DFT results

Task: estimate the HISS result for SmMn2Sn2 in I4/mmm.
Answer: electronic density of states near the Fermi level (within about 0.2 eV) 0.181 states/eV per atom, spin polarization ratio near the Fermi energy 30.25 % and maximum local spin moment 5.938 Bohr magnetons

Task: estimate the PBEsol result for Ba2 In7 Sn1 in P-4m2, No. 115 (-1.5% uniaxial deformation along [110], cell otherwise fixed) (remark: doubtful).
Answer: electronic density of states near the Fermi level (within about 0.2 eV) 0.283 states/eV per atom

Q: What does PBEsol give for MnAl2Ge in Cmcm (+3% biaxial strain in the (010) plane, other dimensions held)?
A: The electronic density of states near the Fermi level (within about 0.2 eV) is 0.506 states/eV per atom, the spin polarization ratio near the Fermi energy is -46.32 %, the maximum local spin moment is 0.450 Bohr magnetons and the average in-plane normal stress (+ tensile, − compressive) is 7.692 GPa.

Q: What does r2SCAN give for Ir1 Mn3 in Pm-3n, No. 223 (remark: not the ground state)?
A: The electronic density of states near the Fermi level (within about 0.2 eV) is 0.959 states/eV per atom, the spin polarization ratio near the Fermi energy is -39.96 % and the maximum local spin moment is 3.839 Bohr magnetons.
When Ir1 Mn3 (L12 (AuCu3 type), Pm-3m) is measured, the ordered moment is 2.6 μB (for Mn).

Q: What does PBEsol give for monoclinic Pt3Si ((001)-plane biaxial strain: -0.75%)?
A: The electronic density of states near the Fermi level (within about 0.2 eV) is 0.214 states/eV per atom, the strain energy per atom is 1.413 meV/atom and the average in-plane normal stress (+ tensile, − compressive) is -2.031 GPa.

Q: What does SCAN give for HfPd4Al3 in R-3m (-3% biaxial strain in the (0001) plane)?
A: The electronic density of states near the Fermi level (within about 0.2 eV) is 0.499 states/eV per atom.

Task: estimate the PBEsol result for Hf4 N4 Zr1 in I4/m, No. 87 ((001)-plane biaxial strain: -0.5%) (remark: doubtful: the average over energy may be far from the value at the Fermi level itself, and can even change the other way).
Answer: electronic density of states near the Fermi level (within about 0.2 eV) 0.430 states/eV per atom

Task: estimate the r2SCAN result for B1 CdO ((110)-plane biaxial strain: +2%).
Answer: electronic density of states near the Fermi level (within about 0.2 eV) 0.044 states/eV per atom, strain energy per atom 6.889 meV/atom and average in-plane normal stress (+ tensile, − compressive) 4.197 GPa

Q: What does mBEEF give for Al1 Cd1 Mg6 in P4/mmm, No. 123?
A: The electronic density of states near the Fermi level (within about 0.2 eV) is 0.370 states/eV per atom.

Q: What does HSE06 give for Mo1 Pt1 S6 V1 in Cm, No. 8?
A: The electronic density of states near the Fermi level (within about 0.2 eV) is 0.194 states/eV per atom.

Task: estimate the HSE06+D3(BJ) result for Cu2Te in Cmcm.
Answer: electronic density of states near the Fermi level (within about 0.2 eV) 0.306 states/eV per atom

Q: What does PBEsol give for Ag7Zn3 in C2/m (-3% biaxial strain in the (001) plane)?
A: The electronic density of states near the Fermi level (within about 0.2 eV) is 0.245 states/eV per atom, the strain energy per atom is 11.30 meV/atom and the average in-plane normal stress (+ tensile, − compressive) is -3.635 GPa.

Task: estimate the r2SCAN result for La2 Ni3 Sb4 Zn1 in P-4m2, No. 115 (ε_[110] = -0.5%, uniaxial) (remark: doubtful: the average over energy may be far from the value at the Fermi level itself, and can even change the other way).
Answer: electronic density of states near the Fermi level (within about 0.2 eV) 0.366 states/eV per atom

Q: What does SCAN give for Mo2 N1 in I41/amd, No. 141 (+3.6% shear, axes [110] and [001])?
A: The electronic density of states near the Fermi level (within about 0.2 eV) is 0.650 states/eV per atom.

Q: What does PBEsol give for B2 Co3 Ga2 in Cmmm, No. 65?
A: The electronic density of states near the Fermi level (within about 0.2 eV) is 0.648 states/eV per atom, the G_H is 67.38 GPa, the polycrystalline Young's modulus (Hill) is 182.0 GPa, the Poisson's ratio ν_H in the Hill approximation is 0.350, the isotropic aggregate V_P is 5.940 km/s and the polycrystalline shear wave velocity is 2.850 km/s.

Q: What does PBEsol give for Al1 Co2 Cu1 in P4/mmm, No. 123?
A: The electronic density of states near the Fermi level (within about 0.2 eV) is 1.153 states/eV per atom, the average Fermi velocity is 2.056 10⁵ m/s, the spin polarization ratio near the Fermi energy is -70.98 % and the maximum local spin moment is 0.976 Bohr magnetons.

Q: What does PBEsol give for rocksalt TbTe ((110)-plane biaxial strain: -2%) (remark: doubtful: the cells may be in different spin or electronic states, so their differences needn't come from the stated change)?
A: The electronic density of states near the Fermi level (within about 0.2 eV) is 3.659 states/eV per atom, the average Fermi velocity is 0.883 10⁵ m/s, the spin polarization ratio near the Fermi energy is -89.51 %, the maximum local spin moment is 5.520 Bohr magnetons and the strain energy per atom is -7.062 meV/atom.

Task: estimate the BEEF-vdW result for Al1 Co3 Ti2 in R-3m, No. 166.
Answer: electronic density of states near the Fermi level (within about 0.2 eV) 0.968 states/eV per atom, G_H 90.98 GPa, polycrystalline Young's modulus (Hill) 232.6 GPa, single-crystal elastic constant C11 322.8 GPa, single-crystal elastic constant C12 93.79 GPa and single-crystal elastic constant C13 109.6 GPa

Task: estimate the LDA result for Cr1 Ir1 Te1 in Cmcm, No. 63 (at 6 gigapascals).
Answer: electronic density of states near the Fermi level (within about 0.2 eV) 0.435 states/eV per atom

Q: What does SCAN give for L12 TiIr3 in Pm-3m (at 2 GPa)?
A: The electronic density of states near the Fermi level (within about 0.2 eV) is 0.606 states/eV per atom and the average Fermi velocity is 5.124 10⁵ m/s.

Task: estimate the AM05 result for Co1 Ga4 Sc2 Zn1 in Amm2, No. 38.
Answer: electronic density of states near the Fermi level (within about 0.2 eV) 0.403 states/eV per atom

Q: What does SG4 give for Au1 P2 Sn4 in C2/m, No. 12?
A: The electronic density of states near the Fermi level (within about 0.2 eV) is 0.344 states/eV per atom.

Task: estimate the rev-vdW-DF2 result for Cd3 Ru2 Y1 in P6/mmm, No. 191.
Answer: electronic density of states near the Fermi level (within about 0.2 eV) 1.067 states/eV per atom

Q: What does LDA give for Hf2Sn in P63/mmc?
A: The electronic density of states near the Fermi level (within about 0.2 eV) is 0.451 states/eV per atom, the G_H is 60.77 GPa, the polycrystalline Young's modulus (Hill) is 158.1 GPa, the single-crystal elastic constant C11 is 226.8 GPa, the single-crystal elastic constant C12 is 115.1 GPa and the single-crystal elastic constant C13 is 59.31 GPa.